DFT results

Compound	Symmetry	Case	Method	Result
V2B3	No. 63	+1% uniaxial strain along [100]	DFT-r2SCAN	longest V–neighbour distance in the first coordination sphere 2.362 Å; avg. transverse strain εT -0.172 %
V9Ti2Re	No. 65	-	DFT-r2SCAN	longest V–neighbour distance in the first coordination sphere 3.190 Å
ZnV2O6 (zinc metavanadate)	No. 38	+2% biaxial strain in the (001) plane	DFT-r2SCAN	longest V–neighbour distance in the first coordination sphere 1.848 Å; strain perpendicular to the (001) plane -2.019 %
VP2 (vanadium diphosphide)	No. 12	-0.8% uniaxial strain along [001]	DFT-r2SCAN	longest V–neighbour distance in the first coordination sphere 3.116 Å; avg. transverse strain εT 0.131 %